Computed values

r²SCAN gives Ga replacing In neighboring N replacing O in cubic diindium trioxide (charge q = -1, host site In (CN 6, d(In–O) = 2.18 Å)) a Bader partial charge q on one indium atom lying 3.4 Å from the defect center of 1.93 e, an O Bader charge averaged over 2 atoms located 3.4 Å from the center of the defect of -1.29 e, a Bader partial charge q on one oxygen atom lying 3.5 Å from the defect center of -1.29 e, a Bader partial charge q on one indium atom lying 3.5 Å from the defect center of 1.93 e and a Bader partial charge q on one oxygen atom lying 3.7 Å from the defect center of -1.30 e.